bare amorphous InGaZnO4, C atom (bonded to 3 H and C; one of 2 alike) of intact adsorbed iPrOH, coverage 0.86 per nm² | PBEsol ΔSCF on r2SCAN+rVV10 geometries (remark: not checked against measurements; one small patch, and a learned potential made the glass) | C 1s core-level shift (CLS) relative to C bonded to 3 H and C in gas-phase iPrOH, averaged over 2 such atoms -0.13 eV
aqueous cleavage of the Si-O bond of Si(OH)3-OH by water (helped by F⁻), 3 added explicit waters, c(etchant) = 1 mol/L, along the associative path | ωB97M-V/SMD//B3LYP-D4 (remark: this method missed its lab check) | product-complex free energy at 25 °C, referenced to the free reactants 7.4 kJ/mol
wurtzite gallium(III) nitride (space group P6_3mc), pair made of silicon on the gallium site and beryllium on the gallium site, defect charge 0, Cs point symmetry | PBEsol at r2SCAN's lattice | average distance between the defect Si atom and 4 neighboring N atoms 1.792 angstrom | average distance between the defect Be atom and 3 neighboring N atoms 1.797 angstrom
normal Si-O bond close to the Si(001)/Al2O3 interface, 0.0 Å into the Si from interface 1, the upper (001) face of Si against Al2O3, total charge 0, reaction: Si-O + HF → Si-F + H-O | r2SCAN+rVV10 (remark: one path at one site in one model; not checked against measurements) | EIS − E(site⁰) − E(HF, gas) -0.75 eV | energy of the transition state with respect to the neutral site plus free HF 1.56 eV | energy change from the isolated neutral site and gaseous HF to the final state 0.59 eV
OCCHCO adsorbed on Rh(100) | RPBE//rev-vdW-DF2 (remark: the same calculation in rev-vdW-DF2 missed its lab check) | formation energy taking H2O(g), CH4(g) and H2(g) as reference states 5.27 eV
lone zirconium atom on a free-standing one-layer 1T-TiS2 membrane with two S vacancies, one in each face and as near each other as possible, TS for passing through the sheet | r2SCAN+rVV10 | magnitude of z relative to the sheet midplane 0.93 angstrom | Bader charge on the Zr atom 1.78 e | shortest Zr-S distance 2.43 angstrom | shortest Zr-Ti distance 2.68 angstrom | E_def(sheet) 3.26 eV
the aqueous cleavage of the Si-N bond of Si(OH)3-N(CH3)SiH3 (a cluster model of SiCN) by water (helped by H3PO4), 3 further explicit waters, etchant at 1 mol/L, associative path | ωB97M-V/SMD//B3LYP-D4 (remark: this method missed its lab check; another of the molecules may react from a side branch more easily; ωB97M-V's Si-N barriers are far below those from measured etch rates) | gas-phase electronic contribution to ΔG‡ at 25 °C -82.3 kJ/mol | continuum solvation contribution to ΔG‡ at 25 °C 37.6 kJ/mol | ZPE correction to the activation free energy at 25 °C 16.4 kJ/mol | thermal contribution to the activation enthalpy (excluding zero-point energy) at 25 °C -3.4 kJ/mol | entropic contribution (−TΔS‡) to the Gibbs free energy of activation at 25 °C 63.3 kJ/mol
SiH3N(CH3)2 adsorbed on Ru/Si-terminated CsCl-type RuSi(110) precovered with 3.1 PF3 per nm², 0.97 nm² of surface per periodic cell | RPBE//rev-vdW-DF2 (remark: the same calculation in rev-vdW-DF2 missed its lab check on clean surfaces; it may split as it lands) | ΔΔE_ads vs. clean surface (positive = weaker binding) 0.72 eV
first transition state in the aqueous cleavage of the Si-O bond of Si(NH2)2(OH)-OSiH3 (a cluster model of silicon oxynitride) by HF with HCl, 3 further explicit waters, etchant at 1 mol/L, its parts already together, associative path; at this point: Si-F forms and H transfer | B3LYP-D4/C-PCM | r(Si–O_leaving) 1.628 angstrom | imaginary frequency magnitude 193 cm⁻¹ | length of the forming Si–F bond 2.379 angstrom | entering group–reaction centre–leaving group angle 81 degrees
HfZrO4 (space group Pc), Al on Hf's site next to La on Hf's site, polar orthorhombic phase, Hf and Zr in alternate (001) planes, charge -1, spin 1/2, about C1 symmetry, nucleus: O with 2 Hf at 2.05 to 2.13 Å and 1 Zr at 2.17 Å, 4.86 Å from the atom with the most spin | r2SCAN on HSE06 geometries (remark: this charge is never the stable one) | CQ(¹⁷O) 1.05 MHz | Voronoi spin population of the atom 0.026 electrons
Al2O3/In0.5Ga0.5As(110) interface with a nearby indium vacancy, 2.6 Å deep in In0.5Ga0.5As at the lower interface 2, In0.5Ga0.5As(110)/Al2O3, 4 As neighbours | HSE06 (remark: one site in one model; one charge is only metastable; includes a wider rearrangement of the stack; the defect moves or rebonds away from this site; not converged with the cell's size; an unsure charge correction; this method missed its lab check; includes rebonding) | trap energy ET − Ev in In0.5Ga0.5As band-edge reference, vertical transition 0 → -1 0.94 eV | Franck-Condon shift in the final state of the 0 → -1 charge transition 2.27 eV | configuration coordinate displacement ΔQ for the 0/-1 transition 32.5 amu^½ Å
one Pd adatom at the A step of Hf(0001), the step with a square microfacet | transition-state theory on RPBE with PBEsol's prefactor (remark: the same calculation in r2SCAN+rVV10 missed its lab check on barriers; the slab's magnetism may be an artefact) | ledge-diffusion hop rate per path along the step bottom at 25 °C 46000 s⁻¹ | ledge-diffusion hop rate per path along the step bottom at 100 °C 1.7e+06 s⁻¹ | ledge-diffusion hop rate per path along the step bottom at 250 °C 1e+08 s⁻¹ | ledge-diffusion hop rate per path along the step bottom at 400 °C 9.9e+08 s⁻¹